Computed values

a-As2Se3, reaction As-Se + H2 → As-H + H-Se of one molecule with one As-Se bond, after reaction at a typical 2.42 Å bond between the As under attack (3 Se neighbors) and the leaving Se (2 As neighbors, bond angle 91°) / r2SCAN+rVV10 (remark: a learned potential made the glass; the attacked bond doesn't fully break) / distance from the attacked As to the leaving Se 2.50 Å / distance from the attacked As to the molecule's attacking H 1.56 Å / distance from the molecule's attacking H to the transferred H 3.91 Å / distance from the leaving Se to the transferred H 1.50 Å